{"formula": "GeSSeSn", "sg": "No. 160", "xc": "PET-OMAD-S (machine-learned potential)", "elastic constant C44 [GPa]": 37.27, "Poisson's ratio (Hill average)": 0.266, "longitudinal speed of sound in a polycrystal [km/s]": 3.799, "transverse speed of sound in a polycrystal [km/s]": 2.143, "elastic Debye temperature [K]": 250.3}
{"formula": "Fe2RhCo", "sg": "Cmcm", "case": "(001) surface, 8.3 Å film", "xc": "PBE", "work function [eV]": 4.8}
{"formula": "ZrNbN2", "sg": "P-6m2", "case": "neutral N interstitial, 36-atom cell, from the pure elements", "xc": "PET-MAD-S 1.6 (machine-learned potential)", "formation energy [eV]": 3.9}
{"formula": "A15 Mo3Si", "sg": "No. 223", "case": "gallium substituting for silicon (Ga_Si), 1 in 8", "xc": "r²SCAN", "lattice constant a [Å]": 4.897, "mean distance from the doped site to its 12 nearest neighbours [Å]": 2.757, "change in volume per atom [%]": 0.389}